orthorhombic BSc₄Se₃ (#65) by DFT (r2SCAN) -> net magnetic moment 0.00 μB per atom
Mg4HgS5 (R3m) by DFT (r2SCAN) -> net magnetic moment 0.00 μB per atom
rhombohedral Sb₈Te₉ (#166) by HSE06+D3 -> net magnetic moment 0.00 μB per atom
orthorhombic AcPd₂Tl (#51) by DFT (r2SCAN) -> net magnetic moment 0.00 μB per atom
orthorhombic HgPbS (#67) by r2SCAN+rVV10 -> net magnetic moment 0.00 μB per atom
tetragonal Al₃Fe₄Si (#123) by DFT (r2SCAN) -> net magnetic moment 0.00 μB per atom
tetragonal BaCuFS (#129) by hybrid DFT (HSE06) -> net magnetic moment 0.00 μB per atom
rhombohedral Bi₂Te₃ (#166) by r2SCAN+D4 -> net magnetic moment 0.00 μB per atom
orthorhombic Pt₃Sr₃Zn (#63) by r2SCAN+rVV10 -> net magnetic moment 0.00 μB per atom
Ho2AlS (Cmcm) by r2SCAN+rVV10 (remark: 4f moments left out) -> net magnetic moment 0.00 μB per atom
monoclinic Ag₂CoCuO₄ (#10) by r2SCAN+U+rVV10 -> net magnetic moment 0.00 μB per atom
monoclinic AlCa₂N₃Sr (#14) by DFT (r2SCAN) -> net magnetic moment 0.00 μB per atom
Cu5Sn (C2/m) by DFT (r2SCAN) -> net magnetic moment 0.00 μB per atom
tetragonal AlHfZn₂ (#123) by DFT (r2SCAN) -> net magnetic moment 0.00 μB per atom
hexagonal AuSiTh (#187) by DFT (r2SCAN) -> net magnetic moment 0.00 μB per atom
orthorhombic CuInS₅Zn₃ (#20) by DFT (r2SCAN) -> net magnetic moment 0.00 μB per atom